Computed values

When In4Ag4Mg5 [I4/m] is calculated with DFT (r2SCAN), the shortest Mg–Ag bond length is 2.75 angstrom and the shortest Ag–In bond length is 2.83 angstrom.